DFT results

According to PET-OMat-S (machine-learned potential), a neutral Vac_Ga center in cubic V6RhGa (No. 200) (32 atoms per supercell, pure elements as reference) has a defect formation enthalpy ΔHf of 3.5 eV.